First-principles data

Crystal	Space group	Method	Formation energy [eV/atom]
tetragonal GeSi4Sn	I-4m2	DFT (LDA)	0.08